Calculated properties

r²SCAN run on (112̄0) Ni₆Si₂B surface [P6̄2m], without spin polarization finished: specific surface energy = 2.38 J/m^2
r²SCAN run on (001) K₂Zn₃Se₄ surface [Ibam] finished: specific surface energy = 0.26 J/m^2
r2SCAN+rVV10 run on NbTe4 [P4/mcc], (110) surface finished: specific surface energy = 0.32 J/m^2
r²SCAN run on (100) NaLaTi₂O₆ surface [Pmc2₁] finished: specific surface energy = 1.00 J/m^2
r²SCAN run on (111) double perovskite Sr₂InTaO₆ surface (remark: perhaps lowered by a distortion) finished: specific surface energy = 1.34 J/m^2
r2SCAN+rVV10 run on (0001) CsTaWN₄ surface [P6₃] (remark: may be polar) finished: specific surface energy = 1.61 J/m^2
r²SCAN run on (101̄) Sc₈ThGe₂S₈ surface [C2] finished: specific surface energy = 0.68 J/m^2
r²SCAN run on Ta36InSi17C18 [P-6m2], (0001) surface finished: specific surface energy = 2.18 J/m^2
r2SCAN+rVV10 run on Cs2Rb2PdTe2Cl2 [Cmcm], (041) surface finished: specific surface energy = 0.29 J/m^2
r2SCAN+rVV10 run on (131) Ca₂Pd₂Ge surface [Cmce] finished: specific surface energy = 1.11 J/m^2
r²SCAN run on (001) HfTa₃Si₂ surface [Fmm2] finished: specific surface energy = 2.97 J/m^2
r2SCAN+rVV10 run on Nb2C [P-3m1], (0001) surface finished: specific surface energy = 2.90 J/m^2